Calculated properties

According to PBE, neutral O in an interstitial position (O_i) in PtSn4 (C2/c, monoclinic) (30-atom cell) has a near-Fermi-level density of states (DOS, window half-width ≈ 0.4 eV) of 0.334 states/eV per atom. According to revTPSS, an Au substitutional on Pd (AuPd) in Pd2Si (Fm-3m, cubic) (1 in 16) (remark: doubtful: the average over energy may be far from the value at the Fermi level itself, and can even change the other way) has a near-Fermi-level density of states (DOS, window half-width ≈ 0.4 eV) of 0.469 states/eV per atom. At the WC level, a C substitutional on N (CN) (next to 6 Mo) in WMo3N4 (P-3m1, trigonal) (1 in 16) shows a near-Fermi-level density of states (DOS, window half-width ≈ 0.4 eV) of 0.374 states/eV per atom. According to PBE, ZrGeSi (F222) has a near-Fermi-level density of states (DOS, window half-width ≈ 0.4 eV) of 0.333 states/eV per atom.